Simulation summary

## Rb3As4OCl6F7 [P1]
HSE06 results
formation energy: -1.8 eV per atom

## Sc5ZrN6 [C2/m]
r2SCAN results
formation energy: -2.2 eV per atom

## SnBi2Sb2 [P-3m1]
r2SCAN results
volume: 33 Å³ per atom

## Cd4TeSe3 [P-43m]
r²SCAN+rVV10 results
net magnetic moment: 0.0 μB per atom

## Ag3InGa2Se6 [I-4]
phonons at Γ and the response to a field (r²SCAN+rVV10) results
static permittivity, as AMSET was given it: 10.7
polar phonon's effective energy: 24 meV

## AlSi2P [R3m]
HSE06 results
volume: 20 Å³ per atom

## GaAlF6 [P312], temperature: 300
HSE06 results
lattice thermal conductivity in its best direction at 300 K by the Boltzmann equation in HSE06: 18.44 W/(m K)
mean lattice thermal conductivity with one isotope of each element at 300 K by the Boltzmann equation in HSE06: 14.31 W/(m K)
share of the heat-carrying phonons' scattering that is by four-phonon collisions at 300 K by the Boltzmann equation in HSE06: 4.3 %
free path beyond which half of the heat is carried at 300 K by the Boltzmann equation in HSE06: 48.7 nm
lattice thermal conductivity along a at 300 K by the Boltzmann equation in HSE06: 12.16 W/(m K)
lattice thermal conductivity along b at 300 K by the Boltzmann equation in HSE06: 12.16 W/(m K)

## Sn2As3P [Imm2], (001)-oriented surface
r2SCAN results
surface energy: 0.1 J/m²

## CsYb2I5 [Cmcm]
HSE06 results
calculated band gap: 3.4 eV

## MoB2S4 [R3m], (11-20)-oriented surface
r²SCAN+rVV10 results
surface energy: 1.7 J/m²

## Na3Au2InO4 [I222]
r2SCAN results
density: 6.29 g/cm³
energy above competing phases: 185 meV/atom
cohesive energy: 3.51 eV/atom

## Zr3Zn2AlN [Fd-3m], (100) surface
r2SCAN results
surface energy: 2.0 J/m²